Calculated properties

formula; method; result
gold(111) covered by titanium monoselenide (10-10); r2SCAN+rVV10; "separation work 1.14 J/m^2; shortest interatomic distance across the interface 2.61 Å; contact potential difference -1.27 eV"
ruthenium diarsenide (010) covered by SrGa4O7(100); r2SCAN+rVV10; "separation work 1.38 J/m^2; shortest interatomic distance across the interface 1.90 Å; interface dipole potential 0.153 eV"